trigonal PbHg₂ZnTe₄ (P3m1) | DFT (LDA) | volume per atom 34.2 Å^3/atom
PtSe (P42/mmc) | PET-OMAD-S (machine-learned potential) | volume per atom 21.3 Å^3/atom
trigonal HfTiSSe₃ (P3m1), under an applied pressure of 1.5 GPa | r2SCAN+rVV10 | volume per atom 22.1 Å^3/atom
trigonal HfTi₃Ga₂N₂ (P3m1) | DFT (r2SCAN) | volume per atom 13.5 Å^3/atom